Computed values

| formula | case | functional | remark | lower limit of log10 of the uptake rate on Ru(0001) over that on SiO2 (250 °C) | lower limit of log10 of the uptake rate on Ru(0001) over that on SiO2 (350 °C) | upper limit of log10 of the uptake rate on Ru(0001) over that on SiO2 (250 °C) | upper limit of log10 of the uptake rate on Ru(0001) over that on SiO2 (350 °C) |
|---|---|---|---|---|---|---|---|
| bare Ru(0001) vs. a-SiO₂ (4.1 OH/nm²) | initial uptake of tricarbonyl(trimethylenemethane)ruthenium after the inhibitor butylamine (100 Pa; a full layer wherever it stays), precursor at 10 Pa | transition-state theory on r2SCAN+rVV10 (no better than guessing on published processes) | this method missed its lab check on sticking probabilities; first steps on ideal surfaces, not a film's selectivity; one patch of a glass that a learned potential made; the limits are for a further step that takes 1 s or no time; the reference surface relaxed to a lower form; the slab has a lower form; this approach missed its lab check on selectivity; uptake on Ru(0001) is rough | 5.3 | 4.5 | 6.8 | 7.8 |